Computed values

PBEsol predicts that a neutral vanadium vacancy defect in UV₂ (Fd3̄m) (vanadium-rich, 24 atoms/cell) has a formation energy of -0.50 eV.

r2SCAN predicts that Ir₃Ge (I4/mcm) has a volume of 14.3 Å³ per atom.

vdW-DF-C09 gives Sr₂AgGa₃ (Fmmm) a density of states within about 0.4 eV of the Fermi level of 0.581 states/eV per atom.

r2SCAN gives Ti-site Zr in Ti₂MnF₉ (P3̄m1) (dopant: Zr, 25%) a net spin moment of the cell of 12 μB and a largest spin moment on one atom of 4.393 μB.

r2SCAN predicts that I-site Se in Ac₃O₄I (P4/mmm) (1-in-4 replacement) has a lattice constant a of 4.250 Å, a lattice constant c of 10.08 Å, a mean distance from the doped site to its 20 nearest neighbours of 4.023 Å and a change in volume per atom of -2.025 %.

PBEsol predicts that a neutral Zn interstitial in Cd5ZnS2Se4 (Cm) (36-atom cell, from the pure elements) has a formation energy of 1.77 eV.

HSE06 gives Y-site Zr (next to 12 Y) in CaY₃ (P6̄m2) (1-in-27 replacement) a density of states within about 0.4 eV of the Fermi level of 1.224 states/eV per atom.

DD-r²SCANH gives a neutral He interstitial in Mg₂CuAs₂O₈ (P1̄) (supercell size: 26 atoms) a theoretical widest gap near the Fermi level of 6.148 eV, a theoretical gap between filled and empty levels of 6.148 eV, a net spin moment of the cell of 2 μB and a largest spin moment on one atom of 0.815 μB.

PBEsol predicts that Ba₂Ca₇Se₃Te₆ (Cm) has a hole mass (harmonic mean over directions) of 0.355 m_e and an energy of mixing from Ca3SeTe2 and Ba3SeTe2 in the P-3m1 structure of 34.27 meV/atom.

r2SCAN gives a sheet of SnGeS₃ (P2₁/c) (1-layer) an electron affinity of 3.60 eV.

r²SCAN+D3(BJ)-ATM predicts that the (100) surface of Ag₃AsS₄ (Pmn2₁) (film thickness 3.9 Å) has an electron affinity of 3.90 eV.

HSE06 predicts that Pt₂Si₃ (P6₃/mmc) has a density of states within about 0.4 eV of the Fermi level of 0.230 states/eV per atom.